Relaxed structures from a DFT study of these cases:
- a 2-atom Re cluster on α-cristobalite SiO2(101) with 2.4 OSiMe3 and 2.4 OH per nm²
- a single Re adatom on α-cristobalite SiO2(101) with 2.4 OSiMe3 and 2.4 OH per nm²
- a 3-atom Re cluster on α-cristobalite SiO2(101) with 2.4 OSiMe3 and 2.4 OH per nm²
- a 4-atom Re cluster on α-cristobalite SiO2(101) with 2.4 OSiMe3 and 2.4 OH per nm²
- a 5-atom Re cluster on α-cristobalite SiO2(101) with 2.4 OSiMe3 and 2.4 OH per nm²
- a 6-atom Re cluster on α-cristobalite SiO2(101) with 2.4 OSiMe3 and 2.4 OH per nm²

They can include metastable forms and reference structures, such as a clean host or a free molecule. Learned potentials proposed many of the starting structures, and made any amorphous part.

A slab (C12H48O64ReSi36, net moment 5 μB), relaxed in r2SCAN+rVV10 with the first 40 atoms held:
161
Lattice="12.8567 0 0 -2.0524 12.6918 0 0 0 30.6" pbc="T T F"
H 7.08 2.814 2
H 3.353 5.987 2
H -0.375 9.16 2
H 8.755 12.333 2
H 1.73 0.184 2.474
H 10.859 3.357 2.474
H 7.132 6.53 2.474
H 3.405 9.703 2.474
O 5.86 1.102 3.332
O 2.133 4.275 3.332
O 11.262 7.448 3.332
O 7.535 10.621 3.332
Si 6.589 2.542 3.355
Si 2.862 5.715 3.355
Si -0.866 8.888 3.355
Si 8.264 12.061 3.355
Si 2.254 0.294 3.843
O 9.266 0.518 3.774
Si 11.383 3.467 3.843
O 5.539 3.691 3.774
Si 7.656 6.64 3.843
O 1.812 6.864 3.774
Si 3.929 9.813 3.843
O 10.942 10.037 3.774
O 0 2.816 3.898
O 9.129 5.989 3.898
O 5.402 9.162 3.898
O 1.675 12.335 3.898
Si 5.232 0.017 4.345
O 2.383 1.84 4.29
Si 1.505 3.19 4.345
O 11.512 5.013 4.29
Si 10.634 6.363 4.345
O 7.785 8.186 4.29
Si 6.907 9.536 4.345
O 4.058 11.358 4.29
O 7.806 2.577 4.414
O 4.078 5.75 4.414
O 0.351 8.923 4.414
O 9.48 12.096 4.414
Si 9.104 1.724 4.834
Si 5.377 4.892 4.848
Si 1.649 8.067 4.839
Si 10.78 11.234 4.85
O 10.412 2.671 4.867
O 6.682 5.846 4.865
O 2.956 9.016 4.865
O -0.778 12.196 4.868
O 5.261 0.631 5.838
O 1.522 3.813 5.844
O 10.674 7.005 5.827
O 6.938 10.161 5.842
O 8.884 1.129 6.312
O 5.19 4.3 6.337
O 1.43 7.464 6.314
O 10.608 10.615 6.335
O 9.612 5.091 7.238
Si 4.825 0.218 7.34
O 0.484 1.932 7.32
Si 10.25 6.575 7.322
O 5.855 8.256 7.256
Si 6.497 9.736 7.338
O 2.105 11.441 7.29
Si 1.129 3.416 7.36
O 11.097 0.599 7.66
O 7.382 3.778 7.742
O 3.639 6.905 7.657
Si 9.595 1.181 7.755
Si 5.873 4.347 7.802
Si 2.154 7.529 7.754
O -0.096 10.082 7.839
Si -1.601 10.653 7.815
O 3.741 1.28 7.885
O 9.141 7.599 7.895
O 5.397 10.759 7.932
O 0.025 4.426 7.974
O 6.121 0.281 8.301
Si 12.562 0.887 8.264
O 9.698 2.69 8.329
O 2.417 3.481 8.324
Si 8.879 4.082 8.272
O 11.535 6.639 8.292
Si 5.1 7.237 8.263
O 2.269 9.042 8.302
O 7.762 9.779 8.339
Si 1.413 10.421 8.347
O 5.945 5.865 8.371
O -1.543 12.185 8.353
O 8.731 0.263 8.745
O 5.001 3.436 8.8
O 1.282 6.639 8.771
O 10.336 9.782 8.818
Si 5.309 12.096 8.845
Si 3.64 2.563 8.861
Si -0.08 5.777 8.865
Si 8.99 8.879 8.878
O 12.513 1.386 9.821
O 8.921 4.675 9.78
O 5.026 7.84 9.769
O 1.494 11.004 9.844
H 4.608 8.698 9.893
H 12.131 2.24 10.049
H 8.418 5.471 9.974
H 0.702 11.379 10.304
O 3.376 2.091 10.37
O -0.304 5.431 10.419
O 8.728 8.373 10.371
O 5.127 11.722 10.395
H -0.031 8.527 10.488
H 7.579 2.157 10.595
H 5.899 1.749 10.948
H 11.128 8.216 10.863
H 3.842 5.054 11.171
H 9.822 0.448 11.304
C 6.915 1.716 11.344
H 6.805 6.105 11.261
C -0.715 8.151 11.254
H 6.391 9.919 11.272
H 0.898 3.65 11.418
Re -1.484 11.971 11.407
H 2.208 6.886 11.594
H 5.228 4.097 11.691
Si 5.394 12.668 11.748
Si -0.214 6.432 11.757
Si 3.185 2.758 11.878
C 4.184 4.33 11.916
Si 8.043 8.153 11.867
C 7.523 6.373 12.043
C 9.267 0.03 12.149
H 8.337 5.648 12.05
H -0.638 8.833 12.106
C 6.533 9.214 12.091
H 0.857 2.042 12.159
H 6.961 2.358 12.227
C 1.365 3.013 12.17
H 5.634 8.6 12.157
C 1.531 6.558 12.387
H 7.65 11.75 12.381
H 10.498 5.596 12.659
H 1.916 5.626 12.797
H 3.337 11.812 12.785
H 4.152 4.82 12.892
H 3.336 0.57 13.003
H 9.44 0.685 13.008
C 11.527 5.644 13.02
H 6.988 6.266 12.992
H 9.616 9.667 13.018
H 6.62 9.788 13.015
C 4.378 11.899 13.102
H 4.863 1.443 13.165
C 3.781 1.557 13.162
H 1.187 3.456 13.154
H 11.855 4.62 13.213
H 1.566 7.312 13.179
H 10.179 7.999 13.154
C 9.293 8.63 13.159
H 4.737 10.896 13.334
H 11.532 6.183 13.97
H 4.406 12.489 14.02
H 8.834 8.559 14.149
H 3.476 1.9 14.155

A slab (C12H48O64ReSi36, net moment 5 μB), relaxed in r2SCAN+rVV10 with the first 40 atoms held:
161
Lattice="12.8567 0 0 -2.0524 12.6918 0 0 0 30.6" pbc="T T F"
H 7.08 2.814 2
H 3.353 5.987 2
H -0.375 9.16 2
H 8.755 12.333 2
H 1.73 0.184 2.474
H 10.859 3.357 2.474
H 7.132 6.53 2.474
H 3.405 9.703 2.474
O 5.86 1.102 3.332
O 2.133 4.275 3.332
O 11.262 7.448 3.332
O 7.535 10.621 3.332
Si 6.589 2.542 3.355
Si 2.862 5.715 3.355
Si -0.866 8.888 3.355
Si 8.264 12.061 3.355
Si 2.254 0.294 3.843
O 9.266 0.518 3.774
Si 11.383 3.467 3.843
O 5.539 3.691 3.774
Si 7.656 6.64 3.843
O 1.812 6.864 3.774
Si 3.929 9.813 3.843
O 10.942 10.037 3.774
O 0 2.816 3.898
O 9.129 5.989 3.898
O 5.402 9.162 3.898
O 1.675 12.335 3.898
Si 5.232 0.017 4.345
O 2.383 1.84 4.29
Si 1.505 3.19 4.345
O 11.512 5.013 4.29
Si 10.634 6.363 4.345
O 7.785 8.186 4.29
Si 6.907 9.536 4.345
O 4.058 11.358 4.29
O 7.806 2.577 4.414
O 4.078 5.75 4.414
O 0.351 8.923 4.414
O 9.48 12.096 4.414
Si 9.104 1.724 4.834
Si 5.377 4.893 4.847
Si 1.648 8.068 4.838
O 10.411 2.671 4.866
O 6.681 5.845 4.864
O 2.956 9.015 4.864
Si 10.779 11.233 4.85
O -0.778 12.195 4.867
O 5.261 0.629 5.838
O 1.517 3.808 5.847
O 10.68 7.006 5.825
O 6.937 10.159 5.843
O 8.889 1.134 6.314
O 5.183 4.301 6.335
O 1.427 7.469 6.315
O 10.603 10.613 6.334
O 9.6 5.096 7.228
Si 4.809 0.221 7.336
O 0.469 1.941 7.34
Si 10.241 6.578 7.316
O 5.834 8.261 7.25
Si 6.483 9.738 7.336
O 2.083 11.446 7.279
Si 1.121 3.422 7.365
O 11.085 0.606 7.69
O 7.373 3.78 7.738
O 3.625 6.907 7.671
Si 9.583 1.19 7.764
Si 5.865 4.351 7.799
Si 2.143 7.539 7.758
Si -1.615 10.653 7.818
O 3.728 1.291 7.872
O 9.129 7.607 7.873
O -0.113 10.074 7.85
O 5.384 10.768 7.92
O 0.02 4.44 7.972
O 6.095 0.276 8.31
Si 12.556 0.888 8.281
O 9.681 2.699 8.342
O 2.407 3.488 8.33
Si 8.867 4.093 8.269
O 11.513 6.64 8.302
Si 5.09 7.24 8.263
O 2.26 9.053 8.305
O 7.737 9.773 8.349
Si 1.396 10.429 8.343
O -1.549 12.185 8.349
O 5.938 5.869 8.365
O 8.708 0.273 8.745
O 4.993 3.44 8.797
O 1.262 6.657 8.774
O 10.312 9.789 8.819
Si 5.292 12.097 8.842
Si 3.633 2.566 8.857
Si -0.094 5.786 8.867
Si 8.973 8.874 8.871
O 12.521 1.369 9.843
O 8.901 4.706 9.769
O 5.029 7.843 9.769
O 1.481 11.047 9.825
H 8.462 5.549 9.923
H 4.609 8.7 9.897
H 12.159 2.229 10.082
H 0.672 11.347 10.312
O 3.376 2.089 10.366
O -0.311 5.44 10.423
O 8.713 8.337 10.355
H -0.057 8.513 10.419
O 5.118 11.714 10.392
H 7.581 2.137 10.554
H 11.116 8.226 10.865
H 5.908 1.755 10.961
H 3.842 5.068 11.132
C -0.714 8.167 11.223
H 9.838 0.426 11.287
C 6.934 1.715 11.328
H 6.388 9.909 11.277
H 0.909 3.669 11.407
H 6.818 6.08 11.368
Re -1.49 11.961 11.437
H 5.235 4.119 11.649
H 2.211 6.928 11.573
Si -0.208 6.456 11.75
Si 5.403 12.665 11.738
Si 3.194 2.777 11.866
C 4.192 4.351 11.88
Si 8.055 8.156 11.87
H -0.601 8.876 12.05
C 9.28 0.006 12.129
H 0.867 2.061 12.15
H 8.391 5.658 12.082
C 7.57 6.374 12.108
H 5.637 8.569 12.136
C 6.529 9.196 12.088
H 7.013 2.369 12.202
C 1.374 3.033 12.162
H 7.649 11.717 12.348
C 1.542 6.587 12.367
H 10.508 5.655 12.697
H 1.935 5.654 12.765
H 3.349 11.831 12.803
H 4.167 4.849 12.853
H 9.654 9.726 12.899
H 3.358 0.603 13.025
H 9.467 0.648 12.996
C 11.545 5.69 13.036
H 6.6 9.759 13.02
H 4.886 1.479 13.145
H 1.195 3.478 13.144
H 7.088 6.282 13.087
C 9.321 8.704 13.12
C 4.394 11.915 13.107
C 3.804 1.592 13.16
H 11.862 4.663 13.233
H 1.577 7.333 13.167
H 10.202 8.067 13.152
H 4.749 10.912 13.348
H 11.577 6.237 13.982
H 4.436 12.516 14.018
H 8.872 8.714 14.117
H 3.518 1.952 14.153

A slab (C12H48O64ReSi36, net moment 1 μB), relaxed in r2SCAN+rVV10 with the first 40 atoms held:
161
Lattice="12.8567 0 0 -2.0524 12.6918 0 0 0 30.6" pbc="T T F"
H 7.08 2.814 2
H 3.353 5.987 2
H -0.375 9.16 2
H 8.755 12.333 2
H 1.73 0.184 2.474
H 10.859 3.357 2.474
H 7.132 6.53 2.474
H 3.405 9.703 2.474
O 5.86 1.102 3.332
O 2.133 4.275 3.332
O 11.262 7.448 3.332
O 7.535 10.621 3.332
Si 6.589 2.542 3.355
Si 2.862 5.715 3.355
Si -0.866 8.888 3.355
Si 8.264 12.061 3.355
Si 2.254 0.294 3.843
O 9.266 0.518 3.774
Si 11.383 3.467 3.843
O 5.539 3.691 3.774
Si 7.656 6.64 3.843
O 1.812 6.864 3.774
Si 3.929 9.813 3.843
O 10.942 10.037 3.774
O 0 2.816 3.898
O 9.129 5.989 3.898
O 5.402 9.162 3.898
O 1.675 12.335 3.898
Si 5.232 0.017 4.345
O 2.383 1.84 4.29
Si 1.505 3.19 4.345
O 11.512 5.013 4.29
Si 10.634 6.363 4.345
O 7.785 8.186 4.29
Si 6.907 9.536 4.345
O 4.058 11.358 4.29
O 7.806 2.577 4.414
O 4.078 5.75 4.414
O 0.351 8.923 4.414
O 9.48 12.096 4.414
Si 9.105 1.723 4.833
Si 1.647 8.066 4.833
O 10.41 2.674 4.865
Si 5.377 4.891 4.851
O 6.68 5.848 4.865
O 2.952 9.02 4.868
Si 10.777 11.235 4.85
O -0.774 12.19 4.867
O 5.269 0.598 5.85
O 1.521 3.822 5.84
O 10.684 7.018 5.822
O 6.937 10.174 5.84
O 8.892 1.128 6.31
O 5.209 4.298 6.344
O 1.431 7.431 6.296
O 10.58 10.628 6.335
O 9.604 5.115 7.218
O 0.531 1.942 7.346
Si 10.248 6.595 7.315
O 5.822 8.319 7.267
Si 6.504 9.78 7.347
Si 4.854 0.29 7.38
Si 1.138 3.438 7.363
O 2.096 11.533 7.472
O 11.14 0.609 7.612
O 3.65 6.887 7.649
Si 9.646 1.196 7.732
Si 2.166 7.514 7.726
O -0.101 10.076 7.75
O 7.395 3.781 7.769
Si 5.898 4.383 7.808
Si -1.603 10.679 7.804
O 3.805 1.41 7.851
O 9.141 7.621 7.883
O 0.026 4.453 7.965
O 5.423 10.818 7.956
O 2.291 9.047 8.219
O 6.163 0.354 8.322
Si 12.585 0.899 8.287
O 9.745 2.714 8.286
O 2.429 3.565 8.319
Si 8.905 4.092 8.261
O 6.002 5.918 8.322
O 11.526 6.658 8.297
Si 5.105 7.258 8.252
O 7.777 9.798 8.342
Si 1.381 10.384 8.337
O -1.518 12.196 8.354
O 8.785 0.301 8.748
O 1.278 6.675 8.772
O 10.371 9.777 8.818
Si 3.652 2.656 8.867
O 5.005 3.547 8.853
Si -0.08 5.801 8.856
Si 9.009 8.897 8.874
Si 5.352 12.162 8.863
O 12.445 1.454 9.804
O 8.983 4.682 9.768
O 5.011 7.821 9.772
H 12.089 2.339 9.931
H 4.623 8.69 9.912
O 1.269 10.774 9.911
H 8.443 5.447 9.988
O 3.365 2.128 10.341
O -0.296 5.469 10.416
O 8.757 8.386 10.372
O 5.174 11.82 10.426
H 7.756 2.235 10.553
H 11.162 8.117 10.925
H 10.063 0.575 11.116
H 6.126 1.871 11.114
H 6.749 6.093 11.113
H 6.334 9.864 11.112
Re 0.224 9.858 11.197
C 7.183 1.811 11.381
C -0.715 8.133 11.428
H 2.319 6.749 11.48
H 0.966 3.543 11.588
Si 7.714 0.061 11.732
H -0.934 10.88 11.727
Si -0.104 6.387 11.787
Si 7.982 8.137 11.82
C 9.569 0.023 11.917
H 4.074 4.628 11.895
C 7.416 6.365 11.936
H 7.923 11.702 11.918
H 0.695 1.86 12.041
Si 3.107 2.345 11.958
H 8.23 5.64 12.003
C 6.513 9.263 12.002
H 7.355 2.453 12.249
C 1.311 2.738 12.241
H 5.607 8.689 12.205
C 1.675 6.446 12.31
H 4.498 0.365 12.415
H -0.886 8.641 12.447
H 5.25 3.473 12.508
C 4.195 3.749 12.533
H 1.197 9.739 12.494
H 0.734 12.668 12.548
H 2.021 5.48 12.677
H 10.639 5.538 12.733
C 3.539 0.736 12.775
H 6.667 9.948 12.836
H 9.853 0.491 12.865
H 6.824 6.261 12.851
H 4.007 11.393 12.996
C 11.677 5.579 13.069
H 1.8 7.18 13.11
H 9.615 9.503 13.088
H 12.011 4.551 13.235
C 9.177 8.508 13.198
H 1.145 3.044 13.278
H 9.989 7.784 13.264
C 4.824 12.068 13.257
H 3.951 4.046 13.557
H 6.457 0.182 13.863
H 3.599 0.827 13.863
H 5.523 11.516 13.887
H 11.709 6.104 14.026
H 8.637 8.487 14.149

A slab (C12H48O64ReSi36, net moment 5 μB), relaxed in PBEsol with the first 40 atoms held:
161
Lattice="12.8567 0 0 -2.0524 12.6918 0 0 0 30.6" pbc="T T F"
H 7.08 2.814 2
H 3.353 5.987 2
H -0.375 9.16 2
H 8.755 12.333 2
H 1.73 0.184 2.474
H 10.859 3.357 2.474
H 7.132 6.53 2.474
H 3.405 9.703 2.474
O 5.86 1.102 3.332
O 2.133 4.275 3.332
O 11.262 7.448 3.332
O 7.535 10.621 3.332
Si 6.589 2.542 3.355
Si 2.862 5.715 3.355
Si -0.866 8.888 3.355
Si 8.264 12.061 3.355
Si 2.254 0.294 3.843
O 9.266 0.518 3.774
Si 11.383 3.467 3.843
O 5.539 3.691 3.774
Si 7.656 6.64 3.843
O 1.812 6.864 3.774
Si 3.929 9.813 3.843
O 10.942 10.037 3.774
O 0 2.816 3.898
O 9.129 5.989 3.898
O 5.402 9.162 3.898
O 1.675 12.335 3.898
Si 5.232 0.017 4.345
O 2.383 1.84 4.29
Si 1.505 3.19 4.345
O 11.512 5.013 4.29
Si 10.634 6.363 4.345
O 7.785 8.186 4.29
Si 6.907 9.536 4.345
O 4.058 11.358 4.29
O 7.806 2.577 4.414
O 4.078 5.75 4.414
O 0.351 8.923 4.414
O 9.48 12.096 4.414
Si 9.105 1.722 4.848
Si 1.65 8.067 4.847
O 10.418 2.671 4.884
Si 5.379 4.891 4.86
O 6.688 5.846 4.882
O 2.962 9.016 4.882
Si 10.782 11.233 4.862
O -0.771 12.196 4.884
O 10.683 6.993 5.842
O 5.272 0.619 5.855
O 1.513 3.804 5.86
O 6.953 10.157 5.853
O 8.874 1.13 6.336
O 1.408 7.469 6.329
O 5.183 4.304 6.359
O 10.602 10.622 6.358
O 9.651 5.064 7.28
Si 10.278 6.558 7.35
O 5.887 8.232 7.264
O 2.119 11.429 7.319
Si 4.848 0.208 7.371
O 0.503 1.916 7.364
Si 1.145 3.407 7.392
Si 6.523 9.719 7.356
O 3.648 6.9 7.613
O 11.1 0.59 7.666
O 7.393 3.785 7.743
Si 9.593 1.172 7.784
Si 5.879 4.352 7.827
Si 2.163 7.528 7.76
O -0.088 10.075 7.849
Si -1.598 10.649 7.844
O 3.764 1.271 7.931
O 9.152 7.569 7.93
O 0.039 4.407 8.04
O 5.408 10.733 7.954
O 6.142 0.26 8.349
Si 12.556 0.882 8.308
O 2.448 3.485 8.346
Si 8.882 4.076 8.317
O 11.565 6.641 8.326
Si 5.092 7.239 8.274
O 2.287 9.037 8.336
O 9.695 2.674 8.392
O 5.94 5.866 8.424
O 7.786 9.766 8.369
Si 1.415 10.415 8.382
O -1.542 12.176 8.416
O 8.752 0.239 8.794
O 5.034 3.431 8.85
O 1.321 6.627 8.802
Si 3.663 2.561 8.909
Si -0.053 5.775 8.92
Si 9.009 8.853 8.917
O 10.36 9.758 8.857
Si 5.331 12.061 8.893
O 8.897 4.654 9.837
O 4.952 7.862 9.772
H 4.547 8.744 9.844
O 12.472 1.378 9.87
O 1.479 10.987 9.892
H 8.467 5.509 10.009
H 12.095 2.252 10.073
H 0.661 11.356 10.339
O 3.393 2.099 10.424
O 8.753 8.342 10.417
O 5.154 11.641 10.44
O -0.267 5.466 10.494
H 0.17 8.609 10.55
H 7.632 2.09 10.879
H 11.312 8.3 10.933
H 5.926 1.647 11.136
C -0.518 8.226 11.321
H 2.411 6.807 11.434
H 9.871 0.21 11.467
H 0.976 3.719 11.536
Re -1.462 12.001 11.475
C 6.936 1.582 11.567
H 4.088 4.905 11.609
H 6.402 9.842 11.579
H 7.172 5.919 11.751
Si -0.024 6.497 11.809
Si 5.404 12.509 11.86
Si 3.18 2.607 11.999
H 5.739 8.245 11.972
Si 8.206 8.165 11.984
H 8.906 5.737 12.148
H 0.788 2.053 12.157
H 5.343 3.776 12.174
H -0.43 8.906 12.187
C 6.541 8.956 12.214
C 1.373 2.987 12.256
C 4.291 4.075 12.303
C 8.008 6.343 12.332
C 1.773 6.548 12.294
C 7.218 12.51 12.303
H 6.947 2.146 12.515
H 7.607 11.515 12.565
H 2.129 5.599 12.717
H 3.067 0.285 12.826
H 3.331 11.551 12.819
H 9.656 9.992 12.854
H 10.739 5.843 13.004
H 4.688 0.968 13.136
C 3.614 1.198 13.132
H 1.911 7.332 13.058
C 9.441 8.945 13.142
H 9.437 0.481 13.17
C 11.819 5.8 13.208
H 10.397 8.404 13.17
C 4.373 11.656 13.156
H 1.203 3.371 13.275
H 4.17 4.457 13.33
H 6.433 9.265 13.267
H -0.769 4.747 13.386
H 7.739 6.218 13.395
H 4.765 10.648 13.356
H -0.846 6.36 14.138
H 4.375 12.217 14.104
H 3.31 1.438 14.164
H 9.027 8.957 14.164

A slab (C12H48O64ReSi36, net moment 5 μB), relaxed in rev-vdW-DF2 with the first 40 atoms held:
161
Lattice="12.8567 0 0 -2.0524 12.6918 0 0 0 30.6" pbc="T T F"
H 7.08 2.814 2
H 3.353 5.987 2
H -0.375 9.16 2
H 8.755 12.333 2
H 1.73 0.184 2.474
H 10.859 3.357 2.474
H 7.132 6.53 2.474
H 3.405 9.703 2.474
O 5.86 1.102 3.332
O 2.133 4.275 3.332
O 11.262 7.448 3.332
O 7.535 10.621 3.332
Si 6.589 2.542 3.355
Si 2.862 5.715 3.355
Si -0.866 8.888 3.355
Si 8.264 12.061 3.355
Si 2.254 0.294 3.843
O 9.266 0.518 3.774
Si 11.383 3.467 3.843
O 5.539 3.691 3.774
Si 7.656 6.64 3.843
O 1.812 6.864 3.774
Si 3.929 9.813 3.843
O 10.942 10.037 3.774
O 0 2.816 3.898
O 9.129 5.989 3.898
O 5.402 9.162 3.898
O 1.675 12.335 3.898
Si 5.232 0.017 4.345
O 2.383 1.84 4.29
Si 1.505 3.19 4.345
O 11.512 5.013 4.29
Si 10.634 6.363 4.345
O 7.785 8.186 4.29
Si 6.907 9.536 4.345
O 4.058 11.358 4.29
O 7.806 2.577 4.414
O 4.078 5.75 4.414
O 0.351 8.923 4.414
O 9.48 12.096 4.414
Si 9.105 1.719 4.853
O 10.419 2.672 4.893
Si 5.378 4.888 4.866
O 6.689 5.847 4.892
Si 1.649 8.064 4.855
O 2.964 9.016 4.892
Si 10.78 11.229 4.87
O -0.769 12.195 4.894
O 10.679 7.013 5.838
O 5.261 0.634 5.852
O 1.52 3.818 5.858
O 6.942 10.165 5.856
O 8.873 1.109 6.335
O 1.408 7.45 6.334
O 5.182 4.281 6.36
O 10.598 10.599 6.361
O 0.463 1.932 7.344
O 9.6 5.091 7.253
Si 10.233 6.588 7.34
O 5.832 8.255 7.269
O 2.078 11.444 7.312
Si 4.805 0.231 7.362
Si 1.109 3.425 7.383
Si 6.476 9.744 7.357
O 11.097 0.538 7.688
O 3.632 6.853 7.661
Si 9.599 1.159 7.783
O 7.387 3.733 7.773
Si 5.879 4.332 7.831
Si 2.152 7.511 7.775
O 3.704 1.295 7.901
O 9.102 7.612 7.898
O -0.105 10.03 7.882
Si -1.608 10.643 7.854
O 5.356 10.775 7.932
O -0.011 4.442 7.99
Si 12.561 0.872 8.308
Si 8.89 4.066 8.303
O 11.506 6.668 8.343
Si 5.091 7.22 8.285
O 2.307 9.035 8.322
O 6.089 0.302 8.356
O 9.739 2.679 8.351
O 2.39 3.508 8.375
O 5.976 5.861 8.397
O 7.723 9.797 8.397
Si 1.411 10.4 8.375
O -1.5 12.184 8.385
O 8.717 0.269 8.8
O 1.272 6.649 8.822
Si 3.618 2.572 8.905
O 4.995 3.441 8.852
Si -0.105 5.787 8.909
Si 8.96 8.878 8.919
O 10.313 9.787 8.87
Si 5.285 12.097 8.886
O 8.936 4.65 9.826
O 4.981 7.817 9.802
O 12.481 1.392 9.869
H 4.52 8.667 9.913
O 1.502 10.967 9.895
H 8.454 5.473 10.014
H 12.069 2.253 10.062
H 0.717 11.371 10.338
O 3.367 2.084 10.423
O 8.702 8.333 10.413
O 5.106 11.694 10.442
O -0.321 5.438 10.477
H 0.003 8.566 10.544
H 7.68 2.164 10.753
H 11.147 8.244 10.903
H 5.964 1.768 11.009
H 3.93 5.061 11.281
C -0.693 8.184 11.307
H 9.859 0.293 11.361
H 6.315 9.851 11.384
C 6.967 1.701 11.454
H 0.917 3.7 11.478
H 6.887 5.986 11.468
H 2.261 6.864 11.558
Re -1.485 11.991 11.702
H 5.293 4.052 11.815
Si -0.18 6.462 11.814
Si 5.4 12.622 11.821
Si 3.194 2.756 11.949
Si 8.051 8.132 11.943
C 4.242 4.307 12.02
H 0.842 2.089 12.239
C 1.374 3.056 12.242
H 8.508 5.64 12.156
C 7.647 6.321 12.196
H 5.599 8.422 12.156
H -0.624 8.867 12.169
C 6.468 9.097 12.167
C 7.231 12.612 12.222
H 6.981 2.307 12.374
C 1.594 6.601 12.393
H 7.621 11.62 12.487
H 10.549 5.637 12.809
H 3.32 11.748 12.843
H 1.976 5.689 12.866
H 3.318 0.526 13.023
H 4.195 4.775 13.015
H 9.588 9.778 13.002
H 9.484 0.595 13.071
C 11.598 5.695 13.134
H 1.655 7.416 13.134
H 6.491 9.612 13.139
C 3.759 1.516 13.224
H 1.211 3.513 13.231
H 7.188 6.21 13.194
H 10.206 8.127 13.244
C 9.294 8.734 13.207
C 4.365 11.848 13.171
H 4.848 1.406 13.261
H 11.934 4.671 13.354
H 4.733 10.844 13.421
H 11.636 6.272 14.072
H 4.38 12.454 14.089
H 3.416 1.833 14.223
H 8.829 8.71 14.206

A slab (C12H48O64Re2Si36, net moment 2 μB), relaxed in r2SCAN+rVV10 with the first 40 atoms held:
162
Lattice="12.8567 0 0 -2.0524 12.6918 0 0 0 30.6" pbc="T T F"
H 7.08 2.814 2
H 3.353 5.987 2
H -0.375 9.16 2
H 8.755 12.333 2
H 1.73 0.184 2.474
H 10.859 3.357 2.474
H 7.132 6.53 2.474
H 3.405 9.703 2.474
O 5.86 1.102 3.332
O 2.133 4.275 3.332
O 11.262 7.448 3.332
O 7.535 10.621 3.332
Si 6.589 2.542 3.355
Si 2.862 5.715 3.355
Si -0.866 8.888 3.355
Si 8.264 12.061 3.355
Si 2.254 0.294 3.843
O 9.266 0.518 3.774
Si 11.383 3.467 3.843
O 5.539 3.691 3.774
Si 7.656 6.64 3.843
O 1.812 6.864 3.774
Si 3.929 9.813 3.843
O 10.942 10.037 3.774
O 0 2.816 3.898
O 9.129 5.989 3.898
O 5.402 9.162 3.898
O 1.675 12.335 3.898
Si 5.232 0.017 4.345
O 2.383 1.84 4.29
Si 1.505 3.19 4.345
O 11.512 5.013 4.29
Si 10.634 6.363 4.345
O 7.785 8.186 4.29
Si 6.907 9.536 4.345
O 4.058 11.358 4.29
O 7.806 2.577 4.414
O 4.078 5.75 4.414
O 0.351 8.923 4.414
O 9.48 12.096 4.414
Si 9.104 1.715 4.839
Si 5.376 4.893 4.845
Si 1.648 8.071 4.836
O 10.403 2.677 4.869
O 6.684 5.843 4.868
O 2.959 9.014 4.868
Si 10.777 11.235 4.855
O -0.773 12.19 4.865
O 5.286 0.646 5.834
O 10.694 7.005 5.829
O 6.963 10.156 5.839
O 1.502 3.794 5.859
O 8.894 1.06 6.293
O 5.164 4.311 6.335
O 1.413 7.495 6.32
O 10.582 10.637 6.342
O 9.529 5.148 7.224
O 2.05 11.466 7.216
Si 4.803 0.23 7.318
O 0.384 1.954 7.346
Si 10.207 6.616 7.313
O 5.832 8.276 7.251
Si 6.485 9.754 7.327
Si 1.078 3.405 7.379
O 3.601 6.949 7.679
O 11.068 0.548 7.755
Si 9.578 1.147 7.753
O 7.319 3.802 7.783
Si 5.81 4.376 7.812
Si 2.121 7.579 7.764
O 9.116 7.672 7.841
O -0.136 10.091 7.812
Si -1.632 10.711 7.828
O 5.372 10.801 7.845
O 3.711 1.291 7.851
O 0.019 4.479 7.987
O 9.665 2.702 8.188
Si 8.842 4.068 8.2
O 6.045 0.252 8.346
O 11.45 6.625 8.346
Si 5.07 7.278 8.271
O 2.222 9.09 8.334
Si 1.365 10.466 8.292
Si 12.529 0.91 8.373
O 2.361 3.458 8.359
O 5.891 5.89 8.382
O 7.712 9.805 8.373
O -1.513 12.23 8.358
O 8.652 0.311 8.766
O 4.944 3.458 8.802
O 1.227 6.701 8.774
O 10.301 9.836 8.823
Si 5.273 12.081 8.833
Si 3.604 2.551 8.859
Si -0.111 5.816 8.872
Si 8.97 8.92 8.872
O 8.94 4.636 9.757
O 4.997 7.886 9.769
O 1.426 11.098 9.786
O 12.498 1.447 9.882
H 4.655 8.776 9.905
H 1.038 11.967 9.934
H 8.341 5.324 10.08
H -0.017 8.654 10.095
H 11.969 2.248 10.165
O 8.726 8.339 10.342
O 5.116 11.577 10.35
O 3.417 2.014 10.359
O -0.317 5.583 10.496
H 7.703 1.96 10.855
H 2.527 6.857 10.95
H 11.295 8.384 10.887
H 5.965 1.607 10.968
Re 10.764 4.243 10.982
C -0.483 8.389 11.043
H 4.218 4.919 11.238
H 1.167 3.847 11.35
C 6.926 1.498 11.473
H 6.307 9.719 11.471
H 9.78 0.101 11.584
Si 0.134 6.765 11.689
H -0.249 9.19 11.75
H 5.495 3.838 11.795
Si 5.303 12.407 11.791
Si 3.297 2.695 11.882
H 7.365 5.937 11.852
C 1.98 6.775 11.889
Si 8.252 8.235 11.93
C 4.465 4.149 11.973
H 5.795 8.134 12.044
H 0.892 2.294 12.098
C 1.533 3.179 12.131
H 9.109 5.867 12.218
C 6.54 8.919 12.173
C 7.079 12.355 12.35
H 6.899 2.065 12.407
H 2.329 5.887 12.414
C 8.182 6.436 12.389
Re 10.657 2.897 12.543
H 2.246 7.644 12.5
H 9.66 10.175 12.552
H 7.45 11.361 12.593
H 3.141 11.541 12.586
H 3.179 0.47 12.933
H 4.42 4.614 12.962
H 10.436 8.673 13.05
C 9.476 9.181 12.969
C 4.159 11.551 12.981
C 3.73 1.393 13.133
H 1.371 3.666 13.095
H 4.471 10.515 13.12
H 9.23 0.283 13.248
H 4.791 1.157 13.159
H 6.445 9.318 13.186
C -0.618 6.367 13.335
H 11.15 6.393 13.336
H 7.94 6.335 13.451
H -0.32 5.379 13.688
H -0.249 7.116 14.047
H 9.084 9.313 13.98
H 4.139 12.032 13.961
H 3.437 1.735 14.13
